First-principles data

CeAu₂Cd (#225) was studied in r²SCAN+SOC, where its theoretical band gap equals 0.00 eV. ScZrCo₄ (#216) was studied in r2SCAN meta-GGA, where its electron-phonon coupling constant λ equals 0.320 and its electrons' mean free path at 300 K equals 3.230 nm. RhNi2Al3 (P-3m1) was studied in vdW-DF3-opt1, where its density of states within about 0.2 eV of the Fermi level equals 0.543 states/eV per atom. PbZn₃Se₂Te₂ (#38) was studied in rSCAN (remark: doubtful: it includes the strain energy of another functional's geometry), where its formation energy equals -0.55 eV/atom. NbV₅Sn₂ (#115) was studied in HSE06 hybrid DFT, where its density of states within about 0.2 eV of the Fermi level equals 0.868 states/eV per atom. Within revPBE0, CaP (P-6m2) is found to have a theoretical band gap of 1.71 eV. Within PET-OMat-S (machine-learned potential), Ru₂PtAl₃ (#123) is found to have a formation energy of -0.82 eV/atom. argutite (GeO₂) (shear strain of +4.5% between the [001] and [110] directions) was studied in DFT (PBEsol), where its theoretical band gap equals 1.55 eV. In experiments on unstrained GeO2 (rutile, P42/mnm), the band gap is 4.68 eV.